zinc-blende GaAs (space group F-43m) by HSE06 with spin-orbit coupling where it matters, averaged at 300 K, over all directions -> ⟨m_h*⟩ (HSE06) 0.38 m_e [experiment: hole mass = 0.45 m_e (300 K)]
ZnAl2Se4 (space group I-4, no. 82) by HSE06 with spin-orbit coupling where it matters, averaged at 300 K, over all directions -> ⟨m_h*⟩ (HSE06) 1.11 m_e